La(K) in rhombohedral perovskite KNbO3 (1 in every 7 substituted) was studied in HSE, where its theoretical largest Eg near the Fermi energy equals 3.115 eV and its theoretical occupied-unoccupied gap equals 0.000 eV.

Within GGA-PBEsol, neutral Mo(Ti) in tetragonal TiMoSn (I4/mmm, no. 139) (30-atom cell, μi = μi(pure element)) is found to have an energy of formation of 0.84 eV.

tetragonal Ca2Sn2Se3S (I4/mmm, no. 139) was studied in PET-MAD-S 1.6+D3(BJ) (machine-learned potential), where its bulk modulus equals 56 GPa.

Ca3YZr2N6 (C2/m) was studied in GGA-PBEsol, where its Debye temperature ΘD from the average sound velocity equals 628.5 K.